We ran DFT (PBEsol) on the band of the Si-O stretch of O bonded to Ga and Si (mixed with the Ga-O stretch of O bonded to Ga and Si; one mode per cell) at the reacting site after the step O-H* + SiH3(NiPr2) → O-SiH3* + HNiPr2 on OH-terminated amorphous InGaZnO₄ (6.9 OH nm⁻²) (1.2 nm² cell) (remark: such values missed their lab check in r2SCAN+rVV10; one small patch, and a learned potential made the glass; the product may have lower forms) and found that its harmonic wavenumber is 981 cm-1.